DFT results

Crystal  Space group  System  Method  Remark  Result
hexagonal SiC  P6_3mc  chromium replacing silicon at the carbon-core 30° Shockley partial basal dislocation, 4H polytype, Burgers vector 1/3⟨1-100⟩, line along ⟨11-20⟩, glide plane (0001), core structure: glide set, with its core atoms paired along the line, one defect per 12.3 Å of line  r2SCAN meta-GGA  this method missed its lab check in Si  defect–dislocation interaction energy, attraction counted as positive, Fermi energy 0.44 eV above the valence band edge 0.49 eV; defect–dislocation interaction energy, attraction counted as positive, Fermi energy 1.85 eV above the valence band edge 0.95 eV
Si  Fd-3m  interstitial Au at the Lomer edge dislocation, Burgers vector 1/2⟨110⟩, line along ⟨110⟩, glide plane (001), core structure: 5/7 ring, one defect per 15.4 Å of line  dielectric-dependent r²SCAN hybrid on r²SCAN geometries  the same calculation in r2SCAN missed its lab check; the crystal between the cell's cores is strongly sheared  dislocation binding energy with the Fermi level at the middle of the band gap, positive if attractive, defect charge +1 in the bulk and 0 at the dislocation core 1.91 eV